Calculated properties

crystal	system	method	remark	result
surface step CHCHCHC* + O* → CCHCHC* + OH* on the (0001) face of ruthenium	-	rev-vdW-DF2	-	C–H distance in the transition state, breaking bond 1.57 Å; length of the forming H-O bond in the transition state 1.31 Å; magnitude of the TS imaginary frequency with the slab atoms held fixed 1600 cm^-1; net charge on the adsorbate at the saddle point (Bader partitioning) -1.62 e; ZPE difference between transition state and initial state -0.13 eV
the reaction cyclo[C(CHCH3)CHCH(O)CHCHCH]* + O* → cyclo[C(CHCH2)CHCH(O)CHCHCH]* + OH* on Mo(111)	-	rev-vdW-DF2	-	C–H distance in the transition state, breaking bond 1.50 Å; length of the forming H-O bond in the transition state 1.25 Å; magnitude of the TS imaginary frequency with the slab atoms held fixed 1410 cm^-1; net charge on the adsorbate at the saddle point (Bader partitioning) -2.54 e; ZPE difference between transition state and initial state -0.16 eV
surface step CHCHCCH* + O* → CHCCHC* + OH* on the (211) face of iridium	-	rev-vdW-DF2	-	C–H distance in the transition state, breaking bond 1.44 Å; length of the forming H-O bond in the transition state 1.21 Å; magnitude of the TS imaginary frequency with the slab atoms held fixed 1519 cm^-1; net charge on the adsorbate at the saddle point (Bader partitioning) -1.13 e; ZPE difference between transition state and initial state -0.16 eV
CH3CH2CH2CH* → CH3CH2CH2C* + H* on Ni(111)	-	rev-vdW-DF2	-	C–H distance in the transition state, breaking bond 1.58 Å; magnitude of the TS imaginary frequency with the slab atoms held fixed 690 cm^-1; net charge on the adsorbate at the saddle point (Bader partitioning) -0.30 e; ZPE difference between transition state and initial state -0.10 eV
surface step C2H5* + O* → C2H4* + OH* on the (211) face of rhodium	-	rev-vdW-DF2	-	C–H distance in the transition state, breaking bond 1.42 Å; length of the forming H-O bond in the transition state 1.44 Å; magnitude of the TS imaginary frequency with the slab atoms held fixed 1322 cm^-1; net charge on the adsorbate at the saddle point (Bader partitioning) -0.69 e; ZPE difference between transition state and initial state -0.13 eV
the reaction CH3C(CH2)CH2* → tmm* + H* on Cu(111)	tmm: trimethylenemethane	rev-vdW-DF2	-	C–H distance in the transition state, breaking bond 1.66 Å; magnitude of the TS imaginary frequency with the slab atoms held fixed 985 cm^-1; net charge on the adsorbate at the saddle point (Bader partitioning) -0.41 e; ZPE difference between transition state and initial state -0.17 eV
reaction of Co(acac)2* with O* to form Co(CH3C(O)CHC(CH2)O)(acac)* and OH* on the Co(0001) surface	acac: acetylacetonate	rev-vdW-DF2	the barrier may be too low, as DFT didn't follow the whole path	C–H distance in the transition state, breaking bond 1.45 Å; length of the forming H-O bond in the transition state 1.16 Å; magnitude of the TS imaginary frequency with the slab atoms held fixed 1068 cm^-1; net charge on the adsorbate at the saddle point (Bader partitioning) -1.97 e; ZPE difference between transition state and initial state -0.14 eV